crystal, space group, method, result
fcc rhodium monohydride, -, r2SCAN, density 10.57 g/cm³; energy above competing phases 67 meV/atom; states at Fermi level 0.47 per eV per atom
InSnSbO6, P312, "a calculation of effective masses (r2SCAN on HSE06's structure, without spin-orbit coupling)", mean hole mass 3.87 mₑ; density-of-states mass of the electrons 0.22 mₑ; electron mass in the lightest direction 0.22 mₑ; electron mass in the heaviest direction 0.24 mₑ; electrons' distance to the next band at their edge 5.00 eV; density-of-states mass of the holes 13.08 mₑ